PBEsol run on BaHBrCl (Pm), at 1 GPa (remark: without LO-TO splitting) finished: top zone-centre optical mode = 4126 cm^-1
PET-OMat-S (machine-learned potential) run on MgMn2HgTe4 (Pm) (remark: not the ground state; without LO-TO splitting) finished: top zone-centre optical mode = 243 cm^-1